{"formula": "the gas-phase dissociative electron attachment e⁻ + GaMe2(OSiH3) → GaMe2 + SiH3O⁻", "xc": "CCSD(T)//ωB97X-D3(BJ)", "remark": "not checked against measurements", "thermochemical threshold E_th(0 K) [eV]": 1.81}